DFT results

We ran transition-state theory on HSE06-D3(BJ)//r2SCAN+rVV10 on the reaction CH4(g) → CH3* + H* (dissociative adsorption; CH3 goes to the Ga rest atom and H to the Ga adatom) at an adatom and the nearest rest atom (bare Ga and bare Ga) on clean (2×2)-reconstructed GaN(0001) with gallium adatoms (surface cell area 1.05 nm²) (remark: r2SCAN+rVV10 missed its lab check on barriers) and found that its log10(rate/s⁻¹) per free site from the gas at 1 Torr, 700 °C is -1.2, its log10(rate/s⁻¹) per free site from the gas at 1 Torr, 900 °C is -0.3 and its log10(rate/s⁻¹) per free site from the gas at 1 Torr, 1100 °C is 0.3.
We ran CCSD(T)//ωB97X-D3(BJ) on gaseous GaH2F (name: fluorodihydridogallium) (remark: not checked against measurements) and found that its adiabatic IP (cation undergoes rearrangement) is 9.42 eV, its electron affinity (adiabatic) is 0.45 eV and its anion VDE is 1.36 eV.
When the gas-phase dissociation SiMe(vinyl) → Si(vinyl) + CH3 is calculated with r2SCAN-D4//ωB97X-D3(BJ) (remark: not checked against measurements), the bond dissociation energy at 0 K is 2.84 eV.
We ran B2GP-PLYP-D3(BJ)//ωB97X-D3(BJ) on the gas-phase ion-pair formation e⁻ + SiCl2(NHMe2) → SiCl2⁻ + HNMe2⁺ + e⁻ (remark: not checked against measurements) and found that its 0 K thermochemical threshold energy is 8.23 eV.
We ran harmonic transition-state theory on rev-vdW-DF2 on MoOF4(a) → MoOF3(a) + F(a) on the Mo(111) facet (remark: this method missed its lab check on barriers; it probably has a faster way to split) and found that its log10 of the forward rate coefficient in s⁻¹ at 200 °C is 12.2, its log10 of the forward rate coefficient in s⁻¹ at 300 °C is 12.3, its log10 of the forward rate coefficient in s⁻¹ at 400 °C is 12.4, its base-10 logarithm of the per-site reverse rate constant in s⁻¹ at 300 °C and unit coverages is 1.5 and its reactive sticking coefficient at 300 °C (log10) is 0.0.
When a C atom (bonded to 3 H and C; C-C 1.54 Å; the higher in binding energy of 2 such; one of 2 alike) of gaseous 2,2,6,6-tetramethyl-3,5-heptanedione (enol) (Hthd) (isolated molecule) is calculated with r2SCAN on r2SCAN+rVV10 geometries, the initial-state Bader charge of C (no core hole) is 0.06 e and the QTAIM charge of C in the presence of the core hole, including the hole's charge is -1.06 e.
We ran PBEsol with spin-orbit coupling on an SnS-type monolayer of SnSe (relaxed from a polar start) (remark: not checked against measurements; it has no polar well) and found that its vacuum-aligned VBM (upper-side vacuum as zero, at 0.80 of the Γ-to-Y path) is -4.152 eV and its CB edge position (0.84 of the way from the zone centre to Y) vs. top vacuum level is -3.552 eV.
When H2O adsorbed on N-terminated ε-TaN(10-11) is calculated with optB88-vdW//rev-vdW-DF2 (remark: the same calculation in rev-vdW-DF2 missed its lab check), the ΔE_ads (negative for stable adsorption) is -1.31 eV.
When the reaction [C6H6N]* + Ru(tmm)(CO)3 → [C6H6N]Ru(tmm)(CO)2* + CO (Ru(tmm)(CO)3 = tricarbonyl(trimethylenemethane)ruthenium) at a full inhibitor layer of aniline (bound by aniline + OH* → C6H6N* + H2O; 3.9 per nm²) on amorphous Ta2O5 with 4.7 OH/nm² (1.27 nm² surface unit cell) is calculated with HSE06-D3(BJ)//r2SCAN+rVV10 (remark: not checked against measurements; one patch of a glass that a learned potential made; the slab has a lower form), the ETS − E(separated reactants) is 1.94 eV, the reaction barrier from the adsorbed state is 2.50 eV, the energy change of reaction from isolated reactants to adsorbed products is 1.92 eV and the overall reaction energy, separated reactants to separated products is 1.93 eV.
When the recoil ejection of GeH2 from the surface of Si0.5Ge0.5(100)(2×1) with one H at each end of every dimer, after taking up 2.4 × 10¹⁴ HCl/cm² (5.174 eV center-of-mass recoil of GeH2 along the outward normal, with its Ge atom 3.11 Å below the highest atom and 2 Ge-Ge bonds to the substrate, cell area 1.22 nm², T = 0 K, one trajectory) is calculated with r2SCAN molecular dynamics, the ΔE_pot(t = 248.9 fs) is 3.53 eV, the ΔE_pot(t = 304.2 fs) is 4.08 eV and the ΔE_pot(t = 359.31 fs) is 3.92 eV.
When a Zn atom (with a share of the trapped electrons; neighbours O at 1.87, 2.19 and 2.22 Å; nearest metal In at 2.46 Å; 2.41 Å from the defect) at an O vacancy holding one H (charge -1; as H on metal; the missing O was bonded to 1 In, 1 Ga and 2 Zn; nearest metals In at 1.9 Å, Ga at 1.9 Å, Zn at 2.4 Å, Zn at 2.4 Å and Zn at 3.4 Å) in a-In–Ga–Zn–O with cation ratio In:Ga:Zn = 2:1:3 is calculated with r2SCAN meta-GGA (remark: a learned potential made the glass; it may ionize in a larger cell; metals trap two of the electrons, and in HSE06 such forms are almost never as stable as charge +1), the change in atomic-sphere s occupancy Δns (same atom, with the defect minus without) is 0.15.
We ran r2SCAN meta-GGA on an O atom (bonded to 4 In; 3.45 Å from the defect) at interstitial H (charge -1; as H on metal; nearest metals In at 1.9 Å, In at 2.2 Å, In at 2.5 Å, In at 3.4 Å and In at 3.6 Å) in amorphous In-Ga-Zn oxide (In:Ga:Zn = 10:1:1) (remark: such values missed their lab check; a learned potential made the glass; usually not the lowest form at this charge; includes a lasting rearrangement of the glass) and found that its ¹⁷O NMR quadrupolar coupling parameter C_Q is 1.06 MHz and its electric field gradient asymmetry parameter is 0.39.
We ran B2GP-PLYP-D3(BJ)//ωB97X-D3(BJ) on the loss of O⁻ from IrOF4 on gas-phase electron attachment to leave neutral IrF4 (remark: not checked against measurements) and found that its 0 K thermochemical threshold energy is 1.61 eV.
When the reaction 11 Al3Ti(s) + Ti(C6H6)2(g) → 12 TiC(s) + 33 Al(s) + 6 H2(g) is calculated with RPBE//rev-vdW-DF2 (remark: this method missed its lab check, putting depositions too far uphill), the reaction energy without zero-point or thermal corrections is -1.07 eV, the free energy change of the reaction at 200 °C, 1 bar of each gas is -5.93 eV, the free energy change of the reaction at 300 °C, 1 bar of each gas is -6.61 eV and the free energy change of the reaction at 400 °C, 1 bar of each gas is -7.30 eV.
When the 11 O atoms (those within 4 Å of the defect) at an O vacancy (charge 0; the missing O was bonded to 1 In, 1 Ga and 2 Zn; nearest metals Ga at 1.5 Å, Zn at 1.8 Å, In at 2.3 Å, Zn at 2.6 Å and Ga at 3.4 Å) in amorphous InGaZnO4 cooled from the melt at 270 K/ps is calculated with r2SCAN meta-GGA (remark: not checked against measurements; a learned potential made the glass; the structure isn't a minimum in HSE06; includes a lasting rearrangement of the glass), the site-averaged initial-state O 1s CLBE shift relative to the same sites without the defect is 0.06 eV.
When an O atom (bonded to 1 In and 3 Ga at 1.88 to 2.33 Å) in a-InGaO (In:Ga = 1:1) (defect-free, melt-quenched sample 4) is calculated with r2SCAN with semicore states (remark: such values missed their lab check; a learned potential made the glass; the sign means little, as η is near 1), the ¹⁷O NMR quadrupolar coupling parameter C_Q is -3.21 MHz.